IrWO5 (space group Amm2), neutral oxygen vacancy (next to 1 Ir and 1 W), relative to the pure elements, supercell of 28 atoms by HSE06 (remark: doubtful: it includes the strain energy of another functional's geometry) => formation energy E_f 3.34 eV
HCdOF (100) (space group Pmn21), 12.1 Å thick film by r²SCAN+rVV10 => ionization potential 6.58 eV
La3Ga4Cl (space group I4/mcm), selenium dopant on a chlorine site, 1 of 4 replaced by r²SCAN => substitutional energy -0.20 eV
Hf6TiN7 (space group R-3m) by PBEsol+DMFT => largest long-lived d-shell local moment in the paramagnetic state 0.095 Bohr magnetons, maximum instantaneous local moment of a d shell 1.429 Bohr magnetons
ordered Cd0.5Hg0.5Se0.75Te0.25 (space group P1) by r²SCAN => lattice parameter a 4.428 angstrom, lattice constant b 7.660 angstrom, unit-cell parameter c 7.667 angstrom
Au3ZnSn3 (11-20) (space group R-3), 7.9 Å thick film by r²SCAN+SOC (remark: doubtful) => density of states N(E) averaged over approximately EF ± 0.2 eV 0.387 states/eV per atom
ScNbO4 (space group C2/m), (110) surface, 11.1 Å film by HISS+SOC => ionization potential 8.65 eV
Pt3Ga, (101) film, about 9 Å thick, with Ni for the outermost Pt by r²SCAN => density of states N(E) averaged over approximately EF ± 0.2 eV 0.603 states/eV per atom, spin polarisation near the Fermi level -39.97 %, highest spin magnetic moment among all atomic sites 0.779 Bohr magnetons
CoNi2Al2 (space group R-3m) by PBEsol => polycrystalline transverse sound velocity 3.349 km/s, ΘD (elastic) 491.9 K
ordered YSc0.5In0.5N2 (space group Pmm2), neutral antisite scandium on the yttrium sublattice (site 1 of 2), relative to the pure elements, supercell of 32 atoms by r²SCAN => formation energy E_f -0.26 eV
NiFe (100) (space group P4/nmm), 4.9 Å thick film by PBEsol (remark: doubtful) => spin polarisation near the Fermi level -68.04 %
ZrFe (space group Pm-3m), neutral interstitial hydrogen atom, 32-atom supercell, Zr-rich conditions by MACE-MPA-0 (machine-learned potential) => formation energy E_f -0.33 eV